Simulation summary

According to r2SCAN meta-GGA, NbRh2NaO6 (P1, triclinic) has a density of 6.20 g/cm³, an energy above competing phases of 47 meV/atom, a cohesive energy of 5.31 eV/atom and a states at Fermi level of 0.05 per eV per atom.
According to r²SCAN+rVV10, CuTiSbS4 (I-42d) has a volume of 20 Å³/atom.
At the r2SCAN meta-GGA level, ZrNiN2 (P4/mmm, tetragonal) shows a net magnetic moment of 0.0 μB/atom.
According to r²SCAN+rVV10, HgZn3Se4 (I-42m) has a bulk modulus of 64 GPa.
At the r2SCAN meta-GGA level, ScBe3N3 (P63/mmc, hexagonal) shows a formation energy of -1.4 eV/atom.
According to r²SCAN+U, CuAcO3 (Pm-3m, cubic) has a volume of 12 Å³/atom.
At the r²SCAN+rVV10 level, TaAg2XeF11 (Cm, monoclinic) shows a volume of 15 Å³/atom.
According to r2SCAN meta-GGA, CoLaSi (P4/nmm, tetragonal) has a largest atomic moment of 0.84 μB, a magnetisation of 0.00 T, a size of the spin polarisation at Fermi level of 0.00 % and a lead of parallel spins over the best other order of -4 meV per magnetic atom.
At the HSEsol level, CsP2N3F2 (P4332, cubic) shows a volume of 17 Å³/atom.
At the r2SCAN meta-GGA level, Cr3BC (Cmcm, orthorhombic) shows a shear modulus of 170 GPa and a Young's modulus of 402 GPa.
According to r2SCAN meta-GGA, WTa3 (P4/nmm, tetragonal) has a bulk modulus of 225 GPa.
At the r2SCAN meta-GGA level, AuPd6Fe (Fm-3m, cubic) shows a bulk modulus of 183 GPa.
According to r²SCAN+rVV10, Sn5Te4 (P-3m1, trigonal) has a density of 6.29 g/cm³, an energy above competing phases of 15 meV/atom, a cohesive energy of 3.28 eV/atom and a states at Fermi level of 0.03 per eV per atom.
According to r²SCAN+rVV10, TeS5 (C2, monoclinic) has a net magnetic moment of 0.0 μB/atom.
At the r2SCAN meta-GGA level, Li2CoNi6Ga3 (P-3m1) shows a bulk modulus of 150 GPa.
At the r²SCAN+rVV10 level, Fe2S3 (Cmc21) shows a density of 3.34 g/cm³ and a cohesive energy of 4.26 eV/atom. Experiment gives Fe2S3 (phase not stated) a density of 4.3 g/cm³ (293 K).
According to r2SCAN meta-GGA, Al2B (C2/m, monoclinic) has a density of 2.83 g/cm³, an energy above competing phases of 49 meV/atom, a cohesive energy of 4.44 eV/atom and a states at Fermi level of 0.26 per eV per atom.
According to HSE06+D3, Ge7O23H18 (R3, rhombohedral) has a calculated least direct gap of 5.57 eV, a density of 3.18 g/cm³ and an energy above competing phases of 82 meV/atom.
According to r²SCAN+rVV10, Sn3Te2S10 (P-1, triclinic) has a density of 4.30 g/cm³ and a cohesive energy of 3.35 eV/atom.
At the r2SCAN meta-GGA level, InSc3LaN5 (P4mm, tetragonal) shows a formation energy of -1.3 eV/atom.
At the r²SCAN+rVV10 level, PtMn5As2 (P-4m2, tetragonal) (remark: the magnetic order is undecided) shows a net magnetic moment of 0.0 μB/atom.
According to r²SCAN+rVV10, Bi3RbS5 (Pnma, orthorhombic) has a shear modulus of 15 GPa and a Young's modulus of 39 GPa.
According to r2SCAN meta-GGA, the (01-11) facet of ZnCr2 (P-3m1, trigonal) has a surface energy of 1.5 J/m2.
At the r2SCAN meta-GGA level, ZrLa2O5 (C2/c, monoclinic) shows a calculated band gap of 3.7 eV.